## CaPb4Te5 (#87)
HSE06 results
calculated minimum direct band gap: 1.744 eV
median of the energy distribution of optical transitions: 2.932 eV

## CsBrF2 (R-3m)
RS-DDH results
calculated minimum direct band gap: 7.577 eV

## C13H10N4S5 (C2)
Hartree-Fock results
calculated minimum direct band gap: 6.069 eV

## Be3Zn3Se4Te2 (#156)
PET-OMAD-S (machine-learned potential) results
c44: 29.00 GPa
νH: 0.282
speed of sound (longitudinal, polycrystalline): 4.503 km/s
aggregate shear-wave velocity VS: 2.483 km/s
θD from the mean sound velocity: 296.6 K

## Ti3Au5 (P4/mmm), +2.25% shear strain between [001] and [100]
r²SCAN results
total magnetic moment per atom: 0.3 μB per atom

## HgZnSe2 (Pm)
PBEsol results
ρ: 6.897 g/cm³
average nearest-neighbor distance: 2.506 Å

## InAl5As5Sb (Cm)
PBEsol results
average volume per atom: 25 Å³ per atom

## MgInSnAs (#99)
HSE06 results
calculated VBM–CBM gap: 0.0 eV

## C22H15Br2O6P (#1)
PBEsol+D3(BJ) results
remark: doubtful: it includes the strain energy of another functional's geometry
enthalpy of formation: -0.2 eV atom⁻¹

## Ti4AuAl3 (#123)
rev-vdW-DF2 results
remark: doubtful: it includes the strain energy of another functional's geometry
enthalpy of formation: -0.4 eV atom⁻¹

## TaPtSe4 (P-3m1)
rev-vdW-DF2 results
average volume per atom: 22 Å³ per atom

## NiTiO3 (#155), R32 order with 88% unlike pairs
r²SCAN results
remark: not the ground state; doubtful
hole conductivity effective mass (directional harmonic mean): 4.181 m0